{"formula": "bare TiN(100) versus amorphous SiO2 with 4.1 OH per nm²", "case": "initial uptake of MoCl5 after the inhibitor butyl(dimethylamino)dimethylsilane (100 Pa; a layer with a one-molecule gap in each cell wherever it stays), precursor at 10 Pa", "xc": "transition-state theory on optB88-vdW//r2SCAN+rVV10 (no better than guessing on published processes)", "remark": "r2SCAN+rVV10 missed its lab check on sticking probabilities; first steps on ideal surfaces, not a film's selectivity; one patch of a glass that a learned potential made; the slab has a lower form; this approach missed its lab check on selectivity; uptake on SiO2 is rough; uptake on TiN(100) may be too high", "log10(rate on TiN(100) / rate on SiO₂) at 250 °C": 3.4, "log10(rate on TiN(100) / rate on SiO₂) at 400 °C": 3.8}